First-principles data

BaS5Th2 (P21/c) by r2SCAN+SOC → spin-splitting energy ΔE (VB) 0.00 meV, spin-splitting coefficient α$_{VB}$ 0.00 eV Å, conduction-electron spin splitting 0.00 meV, conduction-band spin-splitting coefficient α 0.00 eV Å
AgTeO2(NO3) (Pbcn) by r2SCAN+SOC → spin-splitting energy ΔE (VB) 0.00 meV, spin-splitting coefficient α$_{VB}$ 0.00 eV Å, conduction-electron spin splitting 0.00 meV, conduction-band spin-splitting coefficient α 0.00 eV Å
AlPO$_4$ (P6$_2$22) by r2SCAN+SOC → spin-splitting energy ΔE (VB) 12 meV, conduction-electron spin splitting 0.00 meV
Cs$_2$CeS$_3$ (Cmcm) by r2SCAN+SOC → spin-splitting energy ΔE (VB) 0.00 meV, spin-splitting coefficient α$_{VB}$ 0.00 eV Å, conduction-electron spin splitting 0.00 meV, conduction-band spin-splitting coefficient α 0.00 eV Å
Sr$_2$P$_7$I (P2$_1$3) by r2SCAN+SOC → spin-splitting energy ΔE (VB) 12 meV, conduction-electron spin splitting 0.00 meV
Tl$_3$YSc$_2$Se$_6$ (C2/m) by r2SCAN+SOC → spin-splitting energy ΔE (VB) 0.00 meV, spin-splitting coefficient α$_{VB}$ 0.00 eV Å, conduction-electron spin splitting 0.00 meV, conduction-band spin-splitting coefficient α 0.00 eV Å
C$_9$H$_9$NO$_3$ (P$\bar{1}$) by r2SCAN+SOC → spin-splitting energy ΔE (VB) 0.00 meV, spin-splitting coefficient α$_{VB}$ 0.00 eV Å, conduction-electron spin splitting 0.00 meV, conduction-band spin-splitting coefficient α 0.00 eV Å
LiCu$_3$Br$_4$ (I$\bar{4}$2m) by r2SCAN+SOC → spin-splitting energy ΔE (VB) 0.00 meV, conduction-electron spin splitting 0.00 meV
Na$_5$V$_2$N$_5$ (C2/m) by r2SCAN+SOC → spin-splitting energy ΔE (VB) 0.00 meV, spin-splitting coefficient α$_{VB}$ 0.00 eV Å, conduction-electron spin splitting 0.00 meV, conduction-band spin-splitting coefficient α 0.00 eV Å
KAgCr$_2$O$_7$ (Pnma) by r2SCAN+SOC → spin-splitting energy ΔE (VB) 0.00 meV, spin-splitting coefficient α$_{VB}$ 0.00 eV Å, conduction-electron spin splitting 0.00 meV, conduction-band spin-splitting coefficient α 0.00 eV Å
Na$_2$YInO$_4$ (P2/m) by r2SCAN+SOC → spin-splitting energy ΔE (VB) 0.00 meV, spin-splitting coefficient α$_{VB}$ 0.00 eV Å, conduction-electron spin splitting 0.00 meV, conduction-band spin-splitting coefficient α 0.00 eV Å
Tl$_2$HgBe$_2$F$_8$ (R$\bar{3}$m) by r2SCAN+SOC → spin-splitting energy ΔE (VB) 0.00 meV, spin-splitting coefficient α$_{VB}$ 0.00 eV Å, conduction-electron spin splitting 0.00 meV, conduction-band spin-splitting coefficient α 0.00 eV Å
BaNb$_2$O$_4$ (Pbcm) by r2SCAN+SOC → spin-splitting energy ΔE (VB) 0.00 meV, spin-splitting coefficient α$_{VB}$ 0.00 eV Å, conduction-electron spin splitting 0.00 meV, conduction-band spin-splitting coefficient α 0.00 eV Å
Ag$_2$PbZrF$_8$ (Pmmm) by r2SCAN+SOC → spin-splitting energy ΔE (VB) 0.00 meV, spin-splitting coefficient α$_{VB}$ 0.00 eV Å, conduction-electron spin splitting 0.00 meV, conduction-band spin-splitting coefficient α 0.00 eV Å
Fr2(OH)Cl (P21/m) by r2SCAN+SOC → spin-splitting energy ΔE (VB) 0.00 meV, spin-splitting coefficient α$_{VB}$ 0.00 eV Å, conduction-electron spin splitting 0.00 meV, conduction-band spin-splitting coefficient α 0.00 eV Å
RbCa(CO$_3$)F (P$\bar{6}$2m) by r2SCAN+SOC → spin-splitting energy ΔE (VB) 0.00 meV, conduction-electron spin splitting 0.00 meV